HISS run on O vacancy with added 2 F near the interface of SiO2 on Si0.5Ge0.5(001) strained to Si, 0.3 Å deep in Si0.5Ge0.5, measured from interface 1 (remark: one site in one model; not checked against measurements) finished: passivation reaction energy Er (products minus reactants) using F2 molecules as the reference, with the Fermi level halfway between the Si0.5Ge0.5 band edges = -8.57 eV, passivation reaction energy (negative if exothermic) from 2 HF, releasing H2 (Fermi level at mid-gap of Si0.5Ge0.5) = -2.48 eV
RPBE//rev-vdW-DF2 run on Cl atom transfer from adsorbed SiClI to the Si-terminated Mo5Si3(110) surface, leaving SiI* (remark: not checked against measurements) finished: ΔE_rxn (species adsorbed separately) = -0.29 eV
r²SCAN with semicore states run on amorphous mixed oxide of indium, gallium and zinc in the atomic proportions 5:1:3, O atom (bonded to 1 In, 1 Ga and 2 Zn at 1.85 to 2.17 Å) (the lower in coupling of 2 such), defect-free quenched configuration #5 (remark: such values missed their lab check; a learned potential made the glass) finished: C_Q (e²qQ/h) of ¹⁷O = -2.72 MHz
PBEsol ΔSCF on r²SCAN+rVV10 geometries run on adsorbate-free CoSi2(111) cut to expose an intact Si-Co-Si sandwich layer, Br atom (bonded to Ti; one of 2 alike) of intact adsorbed TiBr4, 0.91 nm⁻² coverage (remark: not checked against measurements; partly dissociated, with a bond stretched by over 18%; at best metastable, as a reacted form is lower) finished: ΔBE(Br 3d5/2) vs. Br bonded to Ti in TiBr4(g) (adsorbate-free surface work function Φ added) = -2.20 eV